Computed values

Calculations on the recoil ejection of HfCl from the surface of rearranged form of bare monoclinic HfO2(001), then modified (added HCl: 0.9 per nm²) (outward kick normal to the surface on all of HfCl including shared ligands, 5 Hf-O and 1 Cl-Hf bonds to the surface, Hf 1.97 Å below the highest atom, A = 1.06 nm², T = 0 K) with r2SCAN molecular dynamics (remark: not checked against measurements; it probably comes clear as an ion, and the cost of making it neutral is counted) yield an outward kinetic energy left to the HfClO2 once it has escaped (estimated after a recoil of 18.75 eV) of 0.02 eV.